Simulation summary

## SrBi<sub>2</sub>O<sub>6</sub> (P-31m, no. 162)
r2SCAN+U results
magnetic moment: 0.00 μB per atom

## Mn<sub>3</sub>SiO<sub>5</sub> (C2/m, no. 12)
r2SCAN+U results
magnetic moment: 0.00 μB per atom

## K<sub>2</sub>SO<sub>4</sub> (P-3m1, no. 164)
r²SCAN results
magnetic moment: 0.00 μB per atom

## CsSnI<sub>3</sub> (C2/m, no. 12)
r2SCAN+rVV10 results
magnetic moment: 0.00 μB per atom

## Lu<sub>7</sub>Pt<sub>2</sub>S<sub>2</sub> (Imm2, no. 44)
PBE results
magnetic moment: 0.00 μB per atom

## ZrNi<sub>2</sub>ZnBi<sub>2</sub> (P-4m2, no. 115)
r²SCAN results
magnetic moment: 0.00 μB per atom

## CuMg<sub>3</sub>NiO<sub>5</sub> (Cm, no. 8)
r2SCAN+U results
magnetic moment: 0.00 μB per atom

## Mn2HF3 (P-421m)
r2SCAN+U results
magnetic moment: 0.00 μB per atom

## KAl2H7 (P-1)
r²SCAN results
magnetic moment: 0.00 μB per atom

## ferroelectric RDP (RbH<sub>2</sub>PO<sub>4</sub>)
r²SCAN results
magnetic moment: 0.00 μB per atom

## Sc<sub>4</sub>RhPt<sub>6</sub>Ga<sub>6</sub> (Im-3m, no. 229)
r²SCAN results
magnetic moment: 0.00 μB per atom

## ordered NaI<sub>0.5</sub>Cl<sub>1.5</sub> (C2/m, no. 12)
r²SCAN results
magnetic moment: 0.00 μB per atom

## Ti2Zn (P63/mmc)
PBEsol results
remark: the magnetic order is undecided
magnetic moment: 0.00 μB per atom

## Y<sub>12</sub>Os<sub>2</sub>Cu<sub>2</sub>Ag<sub>3</sub> (Immm, no. 71)
r²SCAN results
magnetic moment: 0.00 μB per atom

## Yb3YMg3Al (R-3m)
r²SCAN results
magnetic moment: 0.00 μB per atom

## CsAuS3 (P21/m)
r2SCAN+rVV10 results
magnetic moment: 0.00 μB per atom